DFT results

1. zinc-blende ZnSe (F-43m), zinc-site copper, charge -1, atom: Zn with 4 Se at 2.42 to 2.47 Å, 4.0 Å from the defect: r2SCAN ground-state partial charge on zinc from Bader analysis 0.79 e, change in Zn Bader charge relative to the perfect crystal -0.01 e